{"compound": "amorphous HfO₂ with 6.7 OH per 100 Å² of surface", "system": "trimethylindium adsorbed on a full inhibitor layer of butanethiol (bound by BuSH + OH* → C4H9S* + H2O; 3.3 per nm²), less one molecule per cell,, 1.19 nm² supercell, gas pressure 10 Pa", "method": "transition-state theory on r²SCAN+rVV10", "remark": "not checked against measurements; one patch of a glass that a learned potential made; with estimated vibrations", "log10 of the equilibrium site occupancy (fraction of sites) by the intact molecule at 250 °C, neglecting reactions": -4.6}